Within PBE0-D3(BJ)//ωB97X-D3(BJ), gaseous Co(acac)(C4H6)⁺ (quartet, cation of: (acetylacetonato)(butadiene)cobalt) (remark: a ground state's spin is unsure) is found to have an electronic energy of the S = 1/2 state relative to the S = 3/2 state of 0.08 eV.

Within ωB97M-V//ωB97X-D3(BJ), gaseous MnCp(CO)(SMe2)⁻ (quartet, in loosely held pieces, anion of: carbonyl(cyclopentadienyl)(dimethyl sulfide)manganese) (remark: a ground state's spin is unsure; spin-contaminated) is found to have an electronic energy of the S = 1/2 state relative to the S = 3/2 state of 0.29 eV.

Within B2GP-PLYP-D3(BJ)//ωB97X-D3(BJ), gaseous CoCp(SMe2)⁺ (quartet, cation of: (cyclopentadienyl)(dimethyl sulfide)cobalt) (remark: the doublet is spin-contaminated, so the true gap may differ much) is found to have an electronic energy of the S = 1/2 state relative to the S = 3/2 state of 0.59 eV.

Within ωB97M-V//ωB97X-D3(BJ), gaseous CoCp(vtms)⁺ (quartet, cation of: (cyclopentadienyl)(vinyltrimethylsilane)cobalt) (remark: a ground state's spin is unsure) is found to have an electronic energy of the S = 1/2 state relative to the S = 3/2 state of 0.01 eV.